Calculated properties

Formula & System & Functional & Remark & Result \\
\hline
gas-phase reaction RuCp2 + Si(CH3)(OSiH3)3 → Ru(CH3)Cp + Si(OSiH3)3(cyclo[CHCHCHCHCH]) & second reactant: a molecular model of a methyl; surface modeled: a low-k organosilicate & transition-state theory with Eckart tunneling on ωB97M-V//ωB97X-D3(BJ) & not checked against measurements; another of the model's groups binds in the highest saddle, which may lie too low; part of the path wasn't followed, so the barrier may be higher & log₁₀ reaction probability per collision (100 °C, high-pressure limit) -53.2; log₁₀ reaction probability per collision (200 °C, high-pressure limit) -43.4; log₁₀ reaction probability per collision (300 °C, high-pressure limit) -36.9; log₁₀ reaction probability per collision (400 °C, high-pressure limit) -32.4 \\
bare tungsten(110) & reaction Hf(NO3)4 → HfN4O12* (with its ring open) at a full inhibitor layer of butanethiol (bound by BuSH → C4H9* + S* + ½ H2; 2.7 per nm²), less one molecule per cell,, 1.48 nm² cell, gas at 10 Pa & transition-state theory on rev-vdW-DF2//r2SCAN+rVV10 & not checked against measurements; a higher saddle may lie on the way; an upper limit; with estimated vibrations & log10 of the reaction probability at 250 °C 0.0 \\
AlN(0001), with NH2 on three in four of the top Al atoms and NH3 on the rest & reaction N-H* + Ru(acac)2(CO)2 → N-Ru(acac)(CO)2* + Hacac (Ru(acac)2(CO)2 = bis(acetylacetonato)dicarbonylruthenium), 1.00 nm² cell, gas at 10 Pa & transition-state theory on rev-vdW-DF2//r2SCAN+rVV10 & this method missed its lab check on sticking probabilities; a higher saddle may lie on the way; no saddle was found; the polar slab has an unscreened field & log10 of the reaction probability at 250 °C -12.9 \\
amorphous Al$_{2}$O$_{3}$ with 7.2 OH/nm² & reaction Mo(C6H6)2 → Mo(C6H6)* + C6H6 at a full inhibitor layer of bis(dimethylamino)dimethylsilane (bound by SiMe2(NMe2)2 + H* → SiC4H12N* + C2H7N; 1.8 per nm²), less one molecule per cell,, 1.11 nm² cell, gas at 10 Pa & transition-state theory on r2SCAN+rVV10 & not checked against measurements; a structure isn't fully relaxed; from a constrained structure, not a true saddle; one patch of a glass that a learned potential made; the slab has a lower form; the true top may be higher; with estimated vibrations & log10 of the reaction probability at 250 °C -17.5 \\
gas-phase reaction Si(CH3)3(OCH3) + Si(OH)3(Si(OH)3) → Si(CH3)3(Si(OH)3) + Si(OH)3(OCH3) & second reactant: a molecular model of an oxygen vacancy, which is an Si-Si bond; surface modeled: silica & transition-state theory with Eckart tunneling on ωB97M-V//ωB97X-D3(BJ) & not checked against measurements & log₁₀ reaction probability per collision (100 °C, high-pressure limit) -26.0; log₁₀ reaction probability per collision (200 °C, high-pressure limit) -22.2; log₁₀ reaction probability per collision (300 °C, high-pressure limit) -19.8; log₁₀ reaction probability per collision (400 °C, high-pressure limit) -18.1 \\
gas-phase reaction MoF6 + Si(OH)(NH2)3 → Mo(OSi(NH2)3)F5 + HF & second reactant: a molecular model of a silanol on nitride; surface modeled: silicon nitride & transition-state theory with Eckart tunneling on ωB97M-V//ωB97X-D3(BJ) & not checked against measurements & log₁₀ reaction probability per collision (100 °C, high-pressure limit) -11.2; log₁₀ reaction probability per collision (200 °C, high-pressure limit) -10.1; log₁₀ reaction probability per collision (300 °C, high-pressure limit) -9.4; log₁₀ reaction probability per collision (400 °C, high-pressure limit) -9.0 \\
TiN(111) covered by a complete O layer continuing the N sublattice, with H on one third of the O atoms & reaction O-H* + MoO2Cl2 → O-MoO2Cl* + HCl at a full inhibitor layer of trimethoxy(propyl)silane (bound by Si(nPr)(OMe)3 + H* → SiC5H13O2* + CH4O; 1.8 per nm²), less one molecule per cell,, 1.62 nm² cell, gas at 10 Pa & transition-state theory on rev-vdW-DF2//r2SCAN+rVV10 & not checked against measurements; from a constrained structure, not a true saddle; the products lie above the transition state; with estimated vibrations & log10 of the reaction probability at 400 °C -0.8 \\
amorphous Ta$_{2}$O$_{5}$ with 4.7 OH/nm² & reaction [C6H6N]* + MoCl5 → Cl* + [C6H6N]MoCl4 at a full inhibitor layer of aniline (bound by aniline + OH* → C6H6N* + H2O; 3.9 per nm²), less one molecule per cell,, 1.27 nm² cell, gas at 10 Pa & transition-state theory on r2SCAN+rVV10 & not checked against measurements; an unconfirmed saddle; one patch of a glass that a learned potential made; the slab has a lower form; with estimated vibrations & log10 of the reaction probability at 400 °C -0.9 \\
gas-phase silyl group transfer between Ti(CH$_{3}$)Cl$_{3}$ and Si$_{2}$H$_{6}$ producing Ti(SiH$_{3}$)Cl$_{3}$ and SiH$_{3}$CH$_{3}$ & - & transition-state theory with Eckart tunneling on ωB97M-V//ωB97X-D3(BJ) & not checked against measurements; a lower saddle may exist & log₁₀ reaction probability per collision (100 °C, high-pressure limit) -28.0; log₁₀ reaction probability per collision (200 °C, high-pressure limit) -23.4; log₁₀ reaction probability per collision (300 °C, high-pressure limit) -20.4; log₁₀ reaction probability per collision (400 °C, high-pressure limit) -18.3 \\
gas-phase silylation MoH2Cp2 + SiH2Cl2 → MoH(SiHCl2)Cp2 + H2 & - & transition-state theory with Eckart tunneling on ωB97M-V//ωB97X-D3(BJ) & not checked against measurements & log₁₀ reaction probability per collision (100 °C, high-pressure limit) -27.2; log₁₀ reaction probability per collision (200 °C, high-pressure limit) -22.4; log₁₀ reaction probability per collision (300 °C, high-pressure limit) -19.2; log₁₀ reaction probability per collision (400 °C, high-pressure limit) -16.9 \\
gas-phase reaction MoO2Br2 + Si(NH2)4 → MoO(NHSi(NH2)3)(OH)Br2 & second reactant: a molecular model of an amino group; surface modeled: silicon nitride & transition-state theory with Eckart tunneling on ωB97M-V//ωB97X-D3(BJ) (ωB97X-V for some structures) & not checked against measurements; another of the model's groups binds in the highest saddle, which may lie too low & log₁₀ reaction probability per collision (100 °C, high-pressure limit) -14.0; log₁₀ reaction probability per collision (200 °C, high-pressure limit) -12.5; log₁₀ reaction probability per collision (300 °C, high-pressure limit) -11.4; log₁₀ reaction probability per collision (400 °C, high-pressure limit) -10.7 \\
the gas-phase protolysis Rh(acac)3 + CH3OH → Rh(CH3O)(acac)2 + Hacac & Hacac: acetylacetone (enol), acac: acetylacetonate & transition-state theory with Eckart tunneling on ωB97M-V//ωB97X-D3(BJ) & this method missed its lab check on rates; in ωB97M-V at 300 °C it's limited by the products' separation, so only an upper bound; a second search found a slower path, over a saddle & log₁₀ reaction probability per collision (100 °C, high-pressure limit) -18.6; log₁₀ reaction probability per collision (200 °C, high-pressure limit) -14.1; log₁₀ reaction probability per collision (300 °C, high-pressure limit) -11.5; log₁₀ reaction probability per collision (400 °C, high-pressure limit) -10.2 \\